crystal  space group  case  functional  remark  result
monoclinic ZrO2  P21/c  Cl on O's site next to a vacancy of O, charge -1, on the O site with 3 Zr at 2.05 to 2.16 Å  r²SCAN  -  Bader charge of one Zr atom 4.3 Å from the defect center (lower value of the 2 types at that distance) 2.42 e; Zr QTAIM charge (single atom, 4.3 Å from the defect centre, higher-valued of 2 site types there) 2.63 e; Bader partial charge q on one zirconium atom lying 5.1 Å from the defect center 2.60 e; Bader partial charge q on one oxygen atom lying 5.6 Å from the defect center -1.30 e
Zr substituted at the Ta position in non-crystalline Ta4N  -  mean over sites  r²SCAN  a learned potential made the glass  Bader charge of Zr 1.15 e; Zr Bader volume 14.3 Å^3; on-site magnetic moment of Zr 0 μ_B; nearest-neighbor distance of Zr 2.19 angstrom
orthorhombic Hf0.5Zr0.5O2 between TiN(111) electrodes with 5.6 more O per nm²  -  Zr atom (bonded to 8 O at 2.01 to 2.44 Å; bonded to the added O; 2.8 Å into the orthorhombic Hf0.5Zr0.5O2 from the electrode's outer plane that the polarization points away from) at interstitial O (1.5 Å into the orthorhombic Hf0.5Zr0.5O2 from the electrode's outer plane that the polarization points away from) in a stack  r²SCAN  one small model of the interface; the oxide has a head-to-head domain wall; includes a wider rearrangement of the stack; atoms move off their sites  ground-state Bader charge of Zr 2.63 e; number of screening electrons drawn onto the core-hole atom in states within roughly 1 eV of the Fermi energy 0.85
NbB2 (niobium diboride)  P6/mmm, #191  Zr substitutional on Nb  r²SCAN  -  Bader charge on Zr 1.66 e; atomic magnetic moment of zirconium 0 μ_B; V_rel 2.8 Å^3; shortest zirconium-boron distance 2.46 angstrom; shortest zirconium-niobium distance 3.11 angstrom
hydroxylated (0001) slab of hexagonal La2O3 (OH coverage: 10.0 nm⁻²)  -  Zr atom (in C6H16N2Zr; bonded to 2 N, and to 3 O of the surface) of the adsorbed product of the step O-H* + O-Zr(NEtMe)3* → (O)2Zr(NEtMe)2* + HNEtMe (earlier: Zr(NEtMe)4 binds at O-H and loses NEtMe as HNEtMe), coverage 0.83 per nm²  r²SCAN on r²SCAN+rVV10 geometries  one of several forms of this termination; the surface is metastable, as it has a lower form; the product may have lower forms; a little less sure, as it converged slowly  QTAIM charge of Zr in the presence of the core hole, including the hole's charge 2.45 e; extra electrons in the adsorbate's Bader volumes with the core hole relative to the ground state (overestimate of charge transfer) 0.53